First-principles data

Task: estimate the r2SCAN+rVV10 result for triclinic C10H16I2N4S2Zn [P-1].
Answer: average net Bader charge per N atom -1.32 e, average net Bader charge per H atom 0.08 e, average net Bader charge per Zn atom 1.03 e, average net Bader charge per C atom 0.37 e, average net Bader charge per S atom 0.18 e and average net Bader charge per I atom -0.57 e

Task: estimate the r2SCAN+U result for triclinic Li2AgPuCl8 [P-1].
Answer: average net Bader charge per Li atom 0.92 e, average net Bader charge per Ag atom 0.84 e, average net Bader charge per Pu atom 2.30 e and average net Bader charge per Cl atom -0.62 e

Q: What does DFT-r2SCAN give for tetragonal SrMg2Au2 [P4/mmm]?
A: The average net Bader charge per Sr atom is 1.42 e, the average net Bader charge per Mg atom is 1.31 e and the average net Bader charge per Au atom is -2.02 e.

Q: What does DFT-r2SCAN give for MgPdP [P21/m]?
A: The average net Bader charge per Mg atom is 1.67 e, the average net Bader charge per Pd atom is -0.51 e and the average net Bader charge per P atom is -1.16 e.

Task: estimate the r2SCAN+rVV10 result for tetragonal CsCl2F [P4/mmm].
Answer: average net Bader charge per Cs atom 0.91 e, average net Bader charge per Cl atom -0.08 e and average net Bader charge per F atom -0.76 e

Q: What does DFT-r2SCAN give for Y2CrZnC [P4/mmm]?
A: The average net Bader charge per Y atom is 1.63 e, the average net Bader charge per Cr atom is 0.25 e, the average net Bader charge per Zn atom is -1.44 e and the average net Bader charge per C atom is -2.07 e.

Task: estimate the r2SCAN+rVV10 result for RbMg4Bi2As [P4/mmm].
Answer: average net Bader charge per Rb atom 0.78 e, average net Bader charge per Mg atom 1.53 e, average net Bader charge per Bi atom -2.17 e and average net Bader charge per As atom -2.57 e

Q: What does r2SCAN+rVV10 give for triclinic C20H40CoN4O12 [P-1]?
A: The average net Bader charge per N atom is -1.31 e, the average net Bader charge per H atom is 0.18 e, the average net Bader charge per Co atom is 1.47 e, the average net Bader charge per C atom is 0.59 e and the average net Bader charge per O atom is -1.26 e.

Task: estimate the DFT-r2SCAN result for monoclinic MgIn4 [C2].
Answer: average net Bader charge per Mg atom 1.45 e and average net Bader charge per In atom -0.36 e

Q: What does DFT-r2SCAN give for monoclinic Ba2BiSbO6 [C2/m]?
A: The average net Bader charge per Ba atom is 1.59 e, the average net Bader charge per Bi atom is 1.99 e, the average net Bader charge per Sb atom is 3.00 e and the average net Bader charge per O atom is -1.36 e.

Q: What does DFT-r2SCAN give for tetragonal Ni4ZnAl3 [P4/mmm]?
A: The average net Bader charge per Ni atom is -1.48 e, the average net Bader charge per Zn atom is 0.20 e and the average net Bader charge per Al atom is 1.90 e.

Task: estimate the DFT-r2SCAN result for hexagonal Sn2Mo15S19 [P6_3/m].
Answer: average net Bader charge per Sn atom 1.15 e, average net Bader charge per Mo atom 0.98 e and average net Bader charge per S atom -0.90 e

Q: What does DFT-r2SCAN give for tetragonal Y5CuAl4 [P4/mmm]?
A: The average net Bader charge per Y atom is 1.39 e, the average net Bader charge per Cu atom is -1.49 e and the average net Bader charge per Al atom is -1.36 e.

Q: What does r2SCAN+rVV10 give for rhombohedral Cs3Ag3As2 [R-3m]?
A: The average net Bader charge per Cs atom is 0.72 e, the average net Bader charge per Ag atom is -0.13 e and the average net Bader charge per As atom is -0.89 e.

Task: estimate the DFT-r2SCAN result for orthorhombic SrAuScSe3 [Cmcm].
Answer: average net Bader charge per Sr atom 1.53 e, average net Bader charge per Au atom -0.24 e, average net Bader charge per Sc atom 1.82 e and average net Bader charge per Se atom -1.04 e

Q: What does DFT-r2SCAN give for tetragonal Mn2RuPt9 [P4/mmm]?
A: The average net Bader charge per Mn atom is 1.12 e, the average net Bader charge per Ru atom is 0.63 e and the average net Bader charge per Pt atom is -0.32 e.